transition-state theory on rev-vdW-DF2//r²SCAN+rVV10 gives the reaction [CH3S]* + Ru(tmm)(CO)3 → [CH3S]Ru(tmm)(CO)2* + CO (Ru(tmm)(CO)3 = tricarbonyl(trimethylenemethane)ruthenium) at a full inhibitor layer of methanethiol (bound by MeSH → CH3S* + ½ H2; 6.1 per nm²) on clean (111) surface of copper (1.48 nm² surface unit cell, gas-phase pressure of 10 Pa) (remark: not checked against measurements; an unconfirmed saddle; with estimated vibrations) a common logarithm of the net per-site reaction rate in s⁻¹ at 150 °C, competition from other reactions ignored of -19.4, a common logarithm of the net per-site reaction rate in s⁻¹ at 250 °C, competition from other reactions ignored of -15.8 and a common logarithm of the net per-site reaction rate in s⁻¹ at 350 °C, competition from other reactions ignored of -13.4.

transition-state theory on optB88-vdW//r²SCAN+rVV10 predicts that the reaction Hf(NMe2)4 → Hf(NMe2)3* + NMe2* (Hf(NMe2)4 = tetrakis(dimethylamido)hafnium) at a full inhibitor layer of chlorotrimethylsilane (bound by SiMe3Cl → SiC3H8Cl* + ½ H2; 1.9 per nm²) on clean (0001) surface of ruthenium (1.57 nm² surface unit cell, gas-phase pressure of 10 Pa) (remark: not checked against measurements; an unconfirmed saddle; other bonds change too; the inhibitors move aside, over an unknown barrier; the product can fall back, so it assumes a further step that takes 1 s; with estimated vibrations) has a common logarithm of the net per-site reaction rate in s⁻¹ at 150 °C, competition from other reactions ignored of 1.5, a common logarithm of the net per-site reaction rate in s⁻¹ at 250 °C, competition from other reactions ignored of -2.6 and a common logarithm of the net per-site reaction rate in s⁻¹ at 350 °C, competition from other reactions ignored of -5.4.